DFT results

## (001) tetragonal vanadium(III) oxyfluoride surface (P4_12_12), 4.6 Å thick
HSE12 results
remark: doubtful: this k-mesh is coarse for a metal
E_vac − E_CBM: 2.56 eV

## Cs3K2AuAs2, thin film exposing the (11-20) face, about 9 Å thick, orientation given in the ordered crystal's axes, with silver in place of the outermost gold
r2SCAN meta-GGA results
E_vac − E_CBM: 1.92 eV

## BiGaTeO6 (P312), (11-20) surface, 5.2 Å film
r2SCAN meta-GGA results
E_vac − E_CBM: 4.81 eV

## YInI6, Y_In⁰ in a sheet, 32-atom host supercell
r2SCAN+D3(BJ) results
E_vac − E_CBM: 4.55 eV